Compound & Symmetry & Method & Remark & Result \\
\hline
tetragonal Ag$_{2}$Hg$_{2}$GeO$_{5}$ & #141 & r²SCAN+rVV10 & - & calculated electronic band gap 0.00 eV \\
Sr3Fe2O5 & Cmmm & UppASD on a fit to orders in HSE06 & near the ordering temperature & highest magnon frequency at 300 K 10.1 THz \\
hexagonal MnNb$_{7}$Se$_{14}$ & #174 & r²SCAN+rVV10 & - & maximum local magnetic moment 4.34 Bohr magnetons; saturation magnetisation μ_0M_s 0.00 T; absolute spin polarisation at the Fermi level 0.00 %; energy of the lowest non-ferromagnetic order relative to the ferromagnetic state -40 meV per magnetic atom \\
orthorhombic TiWO$_{5}$ & #19 & r²SCAN+rVV10 & - & net magnetization 0.00 μ_B/atom \\
Tl6Ba6Hf4IrTa7O36 & R-3m & r2SCAN & - & net magnetization 0.00 μ_B/atom \\
Mg2ZrCr & P21/m & r2SCAN & - & density 3.84 g cm⁻³; energy above the convex hull of competing phases 98 meV per atom; atomization energy per atom 3.06 eV per atom; total DOS at the Fermi energy 0.46 per eV per atom \\
orthorhombic Zn$_{2}$AuSbO$_{6}$ & #53 & r²SCAN+rVV10 & - & E$_{f}$ -1.24 eV per atom \\
orthorhombic ZnTa$_{2}$N$_{4}$ & #62 & r2SCAN & - & calculated smallest direct gap 1.16 eV \\